According to r2SCAN+rVV10, IrLiKBr6 in P-31c, #163 has an Ir spin moment magnitude (with SOC) of 0.16 μ_B and a total spin mag. moment incl. SO coupling of 0.31 μB per formula unit. According to r2SCAN with HSE06 band edges, interstitial Al in alpha-AlF3 in R-3c (in the growth that favours it most) (remark: further charges may be stable) has an E_form (E_F at midgap) of 1.68 eV.